First-principles data

H3PO4 + Ge(OH)4 → H2O + P(O)(OH)2(OGe(OH)3) in aqueous solution, 1 mol dm⁻³ in pure water, undissociated forms, no explicit solvent / LC-ωPBE-D3(BJ)/SMD//B3LYP-D4 (remark: checked against only a few measurements) / ΔG of reaction (25 °C): 5.2 kJ/mol
the aqueous reaction HF + InCl2(PH2)(H2O) → PH3 + InFCl2(H2O), undissociated molecules at 1 mol/L in pure water, no explicit solvent / r2SCAN-D4/SMD//B3LYP-D4 (remark: checked against only a few measurements; the continuum hydrates HF too weakly) / ΔG of reaction (25 °C): -4.0 kJ/mol
reaction of HF with Si(OH)(NH2)3 in water to give NH3 and SiF(OH)(NH2)2, 1 mol dm⁻³ in pure water, undissociated forms, no explicit solvent / PBE0-D3(BJ)/SMD//B3LYP-D4 (remark: checked against only a few measurements; the continuum hydrates HF too weakly) / ΔG of reaction (25 °C): -89.7 kJ/mol
reaction of CH3C(O)OOH with Ge(SiH3)2(OSiH3)2 in water to give CH3COOH and Ge(SiH3)(OSiH3)3, 1 mol dm⁻³ in pure water, undissociated forms, no explicit solvent / LC-ωPBE-D3(BJ)/SMD//B3LYP-D4 (remark: checked against only a few measurements) / ΔG of reaction (25 °C): -455.0 kJ/mol
aqueous reaction HF + [BF3(OH)]⁻ → [BF4]⁻ + H2O, 1 mol dm⁻³ in pure water, undissociated forms, no explicit solvent / r2SCAN-D4/SMD//B3LYP-D4 (remark: ωB97M-V favors borates' fluorination far too much, to judge by measurements; the continuum hydrates HF too weakly) / ΔG of reaction (25 °C): -52.0 kJ/mol
the aqueous reaction H2O2 + Ge(OH)3(OSiH3) → Ge(OH)3(OOH) + SiH3(OH), undissociated molecules at 1 mol/L in pure water, no explicit solvent / DLPNO-CCSD(T)/CBS//B3LYP-D4 plus ωB97M-V/SMD solvation (remark: checked against only a few measurements) / ΔG of reaction (25 °C): 21.1 kJ/mol
aqueous reaction H2O + Sc(OH)2(OSc(OH)2(H2O))(H2O) → Sc(OH)3(H2O) + Sc(OH)3(H2O), 1 mol dm⁻³ in pure water, undissociated forms, no explicit solvent / ωB97M-V/SMD//B3LYP-D4 (remark: checked against only a few measurements) / ΔG of reaction (25 °C): 34.9 kJ/mol / electronic energy change of the reaction: 63.3 kJ/mol
the aqueous reaction H2O + Al(OH)2(SbH2)(H2O) → Al(OH)3(H2O) + SbH3, undissociated molecules at 1 mol/L in pure water, no explicit solvent / PBE0-D3(BJ)/SMD//B3LYP-D4 (remark: checked against only a few measurements) / ΔG of reaction (25 °C): -72.1 kJ/mol
the aqueous reaction HF + Ga(OH)2(OGaF2(H2O))(H2O) → GaF3(H2O) + Ga(OH)3(H2O), undissociated molecules at 1 mol/L in pure water, no explicit solvent / ωB97M-V/SMD//B3LYP-D4 (remark: checked against only a few measurements; the continuum hydrates HF too weakly) / ΔG of reaction (25 °C): 4.2 kJ/mol / electronic energy change of the reaction: 20.6 kJ/mol
the aqueous reaction HF + Ge(OH)(GeH3)3 → GeH4 + GeF(OH)(GeH3)2, undissociated molecules at 1 mol/L in pure water, no explicit solvent / ωB97M-V/SMD//B3LYP-D4 (remark: checked against only a few measurements; the continuum hydrates HF too weakly) / ΔG of reaction (25 °C): -46.5 kJ/mol / electronic energy change of the reaction: -36.5 kJ/mol
reaction of H2O with SiH2(OH)(SiH2F) in water to give SiH3F and SiH2(OH)2, 1 mol dm⁻³ in pure water, undissociated forms, no explicit solvent / r2SCAN-D4/SMD//B3LYP-D4 (remark: checked against only a few measurements) / ΔG of reaction (25 °C): -121.3 kJ/mol
aqueous reaction H3PO4 + Al(OH)2(NHAl(OH)2(H2O))(H2O) → P(O)(OH)2(OAl(OH)2(H2O)) + Al(OH)2(NH2)(H2O), 1 mol dm⁻³ in pure water, undissociated forms, no explicit solvent / PBE0-D3(BJ)/SMD//B3LYP-D4 (remark: checked against only a few measurements) / ΔG of reaction (25 °C): -68.0 kJ/mol